Computed values

r2SCAN+rVV10 run on Fe cluster of 5 atoms on β-Si3N4(10-10) carrying 4.5 NH2/nm² and 4.5 NH/nm², lowest-energy isomer identified, without surface reaction (remark: this method missed its lab check; may include a change of the surface itself; an atom lies within the surface; rests on an intact structure that is metastable against reacting with the surface) finished: energy to remove one atom from the cluster as an isolated adatom = 2.46 eV